Simulation summary

compound  case  theory  remark  result
a free-standing (001) film of 6 cation layers cut from polar orthorhombic (Pca21) ZrO2  polar axis c, 1×2 cell, with 3 × (F⁻ added on the positive face and O replaced by F on the negative face) per 53 Å² cell  HSE06 on r²SCAN+rVV10 geometries  not checked against measurements; includes the effect of the field from its faces' net charge  slab excess energy over the bulk crystal and isolated HF and H<sub>2</sub>O at 0 K, divided by the combined area of both faces 0.378 J m-2; energy above the monoclinic bulk (space group P21/c), with HF and H<sub>2</sub>O referenced to the free molecules at 0 K 167.6 meV per cation
Pca2_1 HfO<sub>2</sub> (101) slab in vacuum (8 cation layers)  polar axis ∥ c, 1×2 cell (73 Å²), F⁻ added on the (+) face and O→F substitution on the (−) face, 3 each per cell  one-shot HSE06 on r²SCAN+rVV10 orbitals and geometries  not checked against measurements; includes the effect of the field from its faces' net charge  slab excess energy over the bulk crystal and isolated HF and H<sub>2</sub>O at 0 K, divided by the combined area of both faces 0.824 J m-2; energy above the monoclinic bulk (space group P21/c), with HF and H<sub>2</sub>O referenced to the free molecules at 0 K 305.8 meV per cation; ΔE per added surface charge pair vs. the bare slab (HF consumed, H<sub>2</sub>O released, ΔE < 0 is favorable) -3.354 eV